{"formula": "OH-terminated amorphous HfO2 (6.7 OH nm⁻²)", "case": "reaction [C6H13S]* + Hf(NMe2)4 → NMe2* + [C6H13S]Hf(NMe2)3 (Hf(NMe2)4 = tetrakis(dimethylamido)hafnium) at a full inhibitor layer of hexanethiol (bound by HexSH + OH* → C6H13S* + H2O; 4.2 per nm²), 1.19 nm² cell", "xc": "optB88-vdW//r2SCAN+rVV10", "remark": "not checked against measurements; from a constrained structure, not a true saddle; one patch of a glass that a learned potential made; the constraint may raise the top; the products lie above the transition state", "transition-state energy relative to the separated reactants [eV]": 1.04}
{"formula": "OH-terminated amorphous Ta2O5 (4.7 OH nm⁻²)", "case": "reaction Hf(OiPr)4 → Hf(OiPr)3* + OiPr* (Hf(OiPr)4 = tetraisopropoxohafnium), 1.27 nm² cell", "xc": "optB88-vdW//r2SCAN+rVV10", "remark": "r2SCAN+rVV10 missed its lab check on barriers; crowded by its periodic images; one patch of a glass that a learned potential made; the saddle may be that of another motion; the slab has a lower form", "transition-state energy relative to the separated reactants [eV]": -2.13}
{"formula": "bare TiN(100) slab", "case": "reaction [C4H9N]H* + Ru(EtCp)2 → [C4H9N]Ru(EtCp)* + EtCpH (Ru(EtCp)2 = bis(ethylcyclopentadienyl)ruthenium) at a full inhibitor layer of butylamine (bound by BuNH2 → C4H10N* + ½ H2; 5.6 per nm²), 1.78 nm² cell", "xc": "r2SCAN+rVV10", "remark": "not checked against measurements; a structure isn't fully relaxed; from a constrained structure, not a true saddle", "transition-state energy relative to the separated reactants [eV]": 6.82}
{"formula": "amorphous MoO3 with an OH density of 4.1 nm⁻², as a model of native Mo oxide", "case": "reaction O-H* + MoCl5 → O-MoCl4* + HCl at a full inhibitor layer of ethanol (bound by EtOH + OH* → C2H5O* + H2O; 3.4 per nm²), less one molecule per cell,, 1.46 nm² cell", "xc": "r2SCAN+rVV10", "remark": "not checked against measurements; a structure isn't fully relaxed; from a constrained structure, not a true saddle; its electronic state is in doubt; one patch of a glass that a learned potential made; the top may be a constrained point on the way into the layer", "transition-state energy relative to the separated reactants [eV]": -0.86, "activation barrier relative to the adsorbed state [eV]": 0.76, "change in transition-state energy on inhibition, inhibited minus uninhibited, most favourable site on each surface [eV]": -0.56}